Simulation summary

[ωB97M-V/SMD//B3LYP-D4] intermediate minimum on the reaction profile for Ga–N scission by the F⁻ anion in the water-solvated GaN model cluster GaF₂(H₂O)-NHGa(OH)₂(H₂O), 3 further explicit waters, etchant at 1 mol/L, a path on which the metal first binds the new group; at this point: with the bond whole and a new group other than water on the metal: Wiberg bond order (WBO) of the gallium–nitrogen bond to the leaving group = 0.45, intrinsic atomic orbital (IAO) charge on the Ga center = 1.35 e, leaving N atom charge (IAO) = -0.95 e